Computed values

[rigid-ion Morse (force field)] BaSiO₃ (R3̄m), under uniaxial strain of -1.5% in the [11̄00] direction: strain energy = 1.407 meV atom⁻¹, uniaxial stress (+ tensile, − compressive) = -2.481 GPa
[r2SCAN+D4] rhombohedral Bi₂Te₃ (R3̄m), under uniaxial strain of -1.2% in the [11̄00] direction: strain energy = 0.838 meV atom⁻¹, uniaxial stress (+ tensile, − compressive) = -0.617 GPa